Relaxed structures from a DFT study of Mg on Zr's site next to Si on Zr's site in ZrO2 (P21/c)

They can include metastable forms and reference structures, such as a clean host or a free molecule. Learned potentials proposed many of the starting structures, and made any amorphous part.

A periodic cell (MgO96SiZr46, charge -2), relaxed in HSE06:
144
Lattice="-4.2653 -10.3944 -5.2491 4.2653 -10.3944 5.2491 -11.1837 5.1972 5.2491" pbc="T T T"
Zr -3.372 -10.189 -3.733
O -4.962 -9.083 -2.718
O -4.512 -11.736 -2.488
O -4.46 -6.569 -2.505
O -2.592 -14.67 -1.862
O -2.617 -9.486 -1.868
O -7.762 -9.501 -1.826
O -2.603 -4.324 -1.842
Zr -6.05 -10.624 -1.514
Zr -6.024 -5.41 -1.536
Zr -3.811 -13.214 -1.095
Zr -8.952 -8.015 -1.114
Zr -3.788 -8.036 -1.094
O -7.27 -12.102 -0.781
O -2.205 -12.024 -0.762
O -12.414 -6.891 -0.803
O -7.255 -6.891 -0.777
O -2.114 -6.871 -0.765
O -2.121 -17.213 -0.714
O -0.334 -8.985 -0.349
O -10.503 -3.933 -0.162
O -0.178 -19.511 -0.052
O -0.225 -14.354 -0.131
O -5.383 -14.334 -0.132
O -10.52 -9.13 -0.145
O -5.362 -9.131 -0.101
O -5.374 -3.934 -0.117
O -0.23 -3.936 -0.136
O -4.952 -11.663 0.137
O -10.072 -6.462 0.09
O -4.919 -6.471 0.123
O -3.024 -13.914 0.769
O -8.194 -8.686 0.787
O -2.99 -8.739 0.773
O -13.292 -3.539 0.77
O -8.182 -3.504 0.772
O -3.036 -3.526 0.816
Zr -1.256 -7.657 1.033
Zr -1.303 -17.998 1.113
Zr -6.506 -12.784 1.102
Zr -1.295 -12.739 1.088
Zr -11.651 -7.57 1.075
Zr -6.487 -7.573 1.099
Zr -11.639 -2.384 1.08
Zr -6.488 -2.383 1.118
Zr -1.347 -2.358 1.068
Zr -4.217 -15.369 1.513
Zr 0.897 -15.38 1.516
Zr -9.397 -10.156 1.54
Zr -4.243 -10.178 1.534
Zr -9.392 -4.985 1.498
Zr -4.222 -5.001 1.522
Zr 0.913 -4.957 1.506
Zr -4.243 0.216 1.522
O -7.697 -11.284 1.836
O -12.841 -6.123 1.848
O -7.685 -6.101 1.843
O -2.531 -6.142 1.83
O -2.549 -16.524 1.869
O -2.577 -11.316 1.853
O -7.727 -0.917 1.861
O -2.572 -0.909 1.867
Si 1.446 -9.777 1.967
O -0.17 -9.261 2.281
O -10.924 -3.871 2.425
O -5.805 -14.264 2.484
O -0.671 -14.345 2.466
O -5.814 -9.066 2.515
O -10.982 -9.037 2.493
O -5.81 -3.874 2.507
O -0.66 -3.9 2.487
O -5.818 1.328 2.458
O -5.361 -16.935 2.728
O -0.24 -6.633 2.741
O -10.483 -6.516 2.69
O -10.517 -1.336 2.749
O -0.347 -11.89 2.829
O -10.513 -11.685 2.759
O -5.37 -11.726 2.757
O -5.364 -6.543 2.756
O -5.39 -1.339 2.773
O -8.619 -14.702 3.409
O -3.473 -14.679 3.404
O -8.649 -9.487 3.421
O -3.43 -9.446 3.369
O -8.626 -4.288 3.405
O -3.486 -4.316 3.415
O -8.661 0.926 3.393
O 1.926 -9.323 3.462
Zr -6.931 -15.82 3.703
Zr -1.761 -10.694 3.704
Zr -12.076 -10.601 3.735
Zr -6.956 -10.602 3.737
Zr -12.071 -5.423 3.732
Zr -6.932 -5.414 3.725
Zr -1.781 -5.441 3.694
Zr -12.084 -0.218 3.724
Zr -6.98 -0.226 3.724
Zr -4.689 -13.212 4.139
Zr -9.872 -2.844 4.119
Zr -9.908 2.442 4.126
Zr -9.862 -13.248 4.158
Zr 0.511 -13.209 4.16
Zr -9.887 -7.956 4.158
Zr -4.702 -8.031 4.158
Zr 0.519 -7.996 4.167
Zr -4.694 -2.834 4.155
O -8.141 -12.098 4.453
O -3.003 -12.064 4.495
O 2.162 -12.114 4.493
O -8.152 -6.877 4.478
O -3.008 -6.881 4.477
O -8.158 -1.701 4.507
O -1.072 -9.123 5.008
O -6.279 -9.111 5.139
O -6.282 -3.925 5.123
O -11.05 -6.543 5.228
O -10.94 -11.672 5.373
O -0.669 -11.656 5.419
O -5.807 -11.649 5.371
O -5.845 -6.452 5.386
O -0.647 -6.464 5.358
O -5.811 -1.26 5.392
O -10.937 -1.249 5.369
O -10.889 3.875 5.438
O -3.908 -8.728 6.008
O 1.224 -8.7 6.049
O -3.94 -3.509 6.035
O -9.064 1.668 6
O -9.114 -8.653 6.067
O -9.145 -3.514 6.113
Zr -2.227 -7.566 6.327
Zr -7.5 -7.452 6.404
Zr -7.338 -2.349 6.38
Zr -5.165 -10.144 6.777
Zr -5.179 -4.982 6.803
O -8.867 -5.946 7.029
O -8.571 -11.302 7.081
O -3.445 -6.124 7.087
O -8.597 -0.927 7.122
O -6.739 -9.025 7.74
O -6.633 -3.779 7.725
O -6.345 -6.49 7.973
Mg -7.769 -5.417 9.112

A periodic cell (MgO96SiZr46, charge -2), relaxed in DD-r2SCAN (20.6% exact exchange):
144
Lattice="-4.2734 -10.3983 -5.2344 4.2734 -10.3983 5.2344 -11.1317 5.1992 5.2344" pbc="T T T"
Zr -3.378 -10.194 -3.72
O -4.964 -9.08 -2.701
O -4.5 -11.738 -2.483
O -4.45 -6.568 -2.501
O -2.61 -14.697 -1.835
O -7.763 -9.523 -1.798
O -2.629 -9.507 -1.841
O -2.618 -4.344 -1.815
Zr -6.038 -10.619 -1.505
Zr -6.011 -5.403 -1.527
Zr -3.807 -13.211 -1.089
Zr -8.932 -8.01 -1.108
Zr -3.783 -8.03 -1.088
O -7.237 -12.125 -0.793
O -2.183 -12.05 -0.779
O -12.367 -6.913 -0.816
O -7.221 -6.912 -0.79
O -2.098 -6.888 -0.775
O -2.102 -17.239 -0.727
O -0.339 -8.99 -0.333
O -10.48 -3.932 -0.152
O -0.232 -14.355 -0.123
O -5.377 -14.338 -0.122
O -10.497 -9.133 -0.135
O -5.356 -9.133 -0.091
O -5.365 -3.931 -0.11
O -0.235 -3.937 -0.125
O -0.187 -19.519 -0.047
O -4.93 -11.662 0.134
O -10.036 -6.459 0.087
O -4.897 -6.468 0.121
O -3.028 -13.896 0.787
O -8.185 -8.664 0.808
O -2.994 -8.719 0.791
O -13.269 -3.514 0.79
O -8.169 -3.48 0.789
O -3.04 -3.498 0.834
Zr -1.25 -7.661 1.038
Zr -1.295 -18.007 1.114
Zr -6.482 -12.79 1.102
Zr -1.282 -12.745 1.087
Zr -11.613 -7.575 1.075
Zr -6.463 -7.578 1.099
Zr -11.6 -2.387 1.08
Zr -6.461 -2.383 1.113
Zr -1.335 -2.357 1.067
Zr -4.2 -15.375 1.512
Zr 0.9 -15.388 1.514
Zr -9.367 -10.163 1.537
Zr -4.228 -10.183 1.534
Zr -9.36 -4.987 1.494
Zr -4.205 -5.001 1.519
Zr 0.912 -4.963 1.507
Zr -4.227 0.213 1.522
O -2.52 -16.507 1.849
O -7.652 -11.263 1.815
O -2.546 -11.298 1.832
O -12.782 -6.101 1.826
O -7.64 -6.078 1.822
O -2.503 -6.12 1.812
O -7.684 -0.897 1.844
O -2.541 -0.884 1.848
Si 1.441 -9.787 1.969
O -0.174 -9.269 2.288
O -10.891 -3.87 2.428
O -5.785 -14.264 2.487
O -0.665 -14.342 2.468
O -5.796 -9.063 2.519
O -10.949 -9.038 2.494
O -5.791 -3.869 2.507
O -0.657 -3.893 2.488
O -5.8 1.332 2.461
O -5.328 -16.94 2.717
O -10.466 -11.693 2.747
O -5.338 -11.727 2.747
O -0.221 -6.633 2.731
O -10.435 -6.52 2.68
O -5.331 -6.543 2.746
O -10.47 -1.338 2.74
O -0.318 -11.888 2.812
O -5.355 -1.336 2.759
O -8.597 -14.724 3.421
O -3.465 -14.701 3.416
O -8.629 -9.51 3.433
O -3.417 -9.461 3.376
O -8.601 -4.305 3.413
O -3.478 -4.333 3.426
O -8.638 0.908 3.405
O 1.913 -9.351 3.467
Zr -6.895 -15.817 3.695
Zr -1.729 -10.683 3.686
Zr -12.025 -10.597 3.727
Zr -6.922 -10.598 3.732
Zr -12.019 -5.417 3.725
Zr -6.896 -5.408 3.717
Zr -1.761 -5.433 3.689
Zr -12.033 -0.211 3.718
Zr -6.943 -0.219 3.717
Zr -9.822 -13.247 4.149
Zr -4.659 -13.205 4.131
Zr 0.528 -13.203 4.147
Zr -9.842 -7.952 4.148
Zr -9.829 -2.841 4.113
Zr -4.667 -2.827 4.146
Zr -9.863 2.449 4.118
Zr -4.676 -8.024 4.151
Zr 0.532 -7.992 4.161
O -8.084 -12.122 4.424
O -2.96 -12.08 4.465
O 2.195 -12.13 4.462
O -8.095 -6.898 4.45
O -2.969 -6.898 4.452
O -8.106 -1.718 4.485
O -1.058 -9.12 5.005
O -6.253 -9.11 5.137
O -6.252 -3.926 5.119
O -10.988 -6.534 5.218
O -0.618 -6.459 5.341
O -10.881 -11.67 5.355
O -0.634 -11.652 5.394
O -5.763 -11.646 5.354
O -5.799 -6.45 5.368
O -5.768 -1.259 5.373
O -10.88 -1.247 5.353
O -10.829 3.884 5.418
O -3.889 -8.71 6.011
O -3.922 -3.486 6.04
O -9.029 1.688 6.005
O 1.228 -8.679 6.054
O -9.08 -8.636 6.069
O -9.112 -3.503 6.119
Zr -2.194 -7.57 6.312
Zr -7.452 -7.46 6.389
Zr -7.295 -2.357 6.366
Zr -5.126 -10.151 6.762
Zr -5.142 -4.986 6.789
O -8.502 -11.281 7.046
O -8.807 -5.935 6.996
O -3.395 -6.103 7.054
O -8.533 -0.91 7.089
O -6.697 -9.024 7.728
O -6.601 -3.784 7.717
O -6.291 -6.491 7.95
Mg -7.706 -5.41 9.083

A periodic cell (MgO96SiZr46, charge -2), relaxed in r2SCAN:
144
Lattice="-4.2817 -10.4501 -5.2588 4.2817 -10.4501 5.2588 -11.1779 5.2251 5.2588" pbc="T T T"
Zr -3.387 -10.24 -3.738
O -4.982 -9.124 -2.715
O -4.51 -11.797 -2.494
O -4.459 -6.601 -2.511
O -2.618 -14.776 -1.838
O -7.788 -9.573 -1.802
O -2.638 -9.56 -1.843
O -2.625 -4.37 -1.819
Zr -6.055 -10.677 -1.51
Zr -6.028 -5.434 -1.532
Zr -3.82 -13.282 -1.096
Zr -8.965 -8.055 -1.115
Zr -3.798 -8.075 -1.095
O -7.261 -12.189 -0.802
O -2.187 -12.115 -0.789
O -12.409 -6.951 -0.825
O -7.246 -6.95 -0.799
O -2.104 -6.926 -0.785
O -2.107 -17.331 -0.737
O -0.342 -9.038 -0.334
O -10.52 -3.952 -0.154
O -5.399 -14.41 -0.124
O -0.238 -14.427 -0.125
O -10.537 -9.18 -0.137
O -5.378 -9.179 -0.093
O -5.387 -3.952 -0.111
O -0.239 -3.957 -0.128
O -0.19 -19.617 -0.049
O -4.943 -11.72 0.135
O -10.068 -6.49 0.089
O -4.911 -6.499 0.123
O -3.04 -13.961 0.796
O -3.006 -8.758 0.8
O -8.215 -8.703 0.816
O -13.318 -3.527 0.801
O -8.2 -3.494 0.798
O -3.052 -3.512 0.844
Zr -1.254 -7.696 1.045
Zr -1.298 -18.092 1.121
Zr -6.504 -12.849 1.11
Zr -1.286 -12.805 1.094
Zr -11.653 -7.608 1.082
Zr -6.485 -7.611 1.106
Zr -11.64 -2.393 1.088
Zr -6.483 -2.39 1.121
Zr -1.34 -2.364 1.074
Zr 0.899 -15.46 1.52
Zr -4.219 -15.447 1.516
Zr -9.403 -10.209 1.541
Zr -4.247 -10.229 1.538
Zr -9.397 -5.007 1.499
Zr -4.223 -5.022 1.525
Zr 0.912 -4.983 1.512
Zr -4.247 0.22 1.526
O -2.556 -11.35 1.834
O -7.682 -11.316 1.819
O -12.828 -6.126 1.828
O -7.669 -6.105 1.826
O -2.513 -6.147 1.815
O -7.713 -0.897 1.847
O -2.53 -16.584 1.851
O -2.552 -0.885 1.852
Si 1.443 -9.835 1.978
O -0.181 -9.312 2.294
O -10.936 -3.889 2.439
O -0.673 -14.411 2.479
O -5.813 -14.334 2.498
O -10.995 -9.082 2.504
O -5.824 -9.108 2.528
O -5.818 -3.887 2.519
O -0.665 -3.911 2.499
O -5.827 1.34 2.471
O -5.347 -17.024 2.731
O -0.223 -6.667 2.746
O -10.472 -6.553 2.695
O -0.316 -11.944 2.824
O -10.502 -11.753 2.761
O -5.357 -11.786 2.76
O -5.35 -6.576 2.76
O -10.508 -1.346 2.754
O -5.374 -1.344 2.774
O -8.634 -14.801 3.442
O -3.482 -14.778 3.437
O -3.436 -9.512 3.397
O -3.495 -4.358 3.447
O -8.637 -4.331 3.434
O -8.675 0.909 3.426
O -8.665 -9.56 3.453
O 1.913 -9.408 3.489
Zr -6.923 -15.901 3.715
Zr -12.07 -10.656 3.746
Zr -1.74 -10.74 3.705
Zr -1.77 -5.465 3.708
Zr -12.063 -5.448 3.744
Zr -6.924 -5.439 3.737
Zr -12.078 -0.217 3.737
Zr -6.972 -0.226 3.737
Zr -6.95 -10.655 3.751
Zr -4.683 -13.276 4.148
Zr -9.871 -2.86 4.131
Zr -9.907 2.457 4.134
Zr -9.863 -13.316 4.167
Zr 0.525 -13.273 4.166
Zr -4.7 -8.07 4.168
Zr -9.885 -7.997 4.164
Zr 0.526 -8.038 4.177
Zr -4.69 -2.845 4.164
O -8.118 -12.186 4.44
O 2.198 -12.193 4.479
O -2.976 -12.144 4.481
O -8.131 -6.936 4.466
O -2.985 -6.935 4.468
O -8.14 -1.73 4.502
O -1.071 -9.167 5.027
O -6.283 -3.947 5.143
O -6.285 -9.156 5.159
O -11.029 -6.565 5.247
O -10.923 -11.727 5.382
O -5.786 -11.703 5.38
O -0.641 -11.71 5.42
O -5.824 -6.482 5.395
O -0.623 -6.491 5.367
O -10.923 -1.253 5.379
O -5.792 -1.264 5.399
O -10.873 3.907 5.442
O -3.91 -8.749 6.045
O -9.069 1.702 6.039
O -9.121 -8.678 6.101
O 1.225 -8.72 6.086
O -9.15 -3.518 6.15
O -3.944 -3.5 6.074
Zr -2.208 -7.603 6.343
Zr -7.487 -7.491 6.42
Zr -7.327 -2.364 6.397
Zr -5.155 -10.197 6.792
Zr -5.171 -5.007 6.818
O -8.845 -5.963 7.025
O -8.541 -11.333 7.074
O -3.416 -6.129 7.081
O -8.571 -0.91 7.117
O -6.734 -9.067 7.762
O -6.641 -3.805 7.755
O -6.322 -6.522 7.99
Mg -7.741 -5.44 9.127
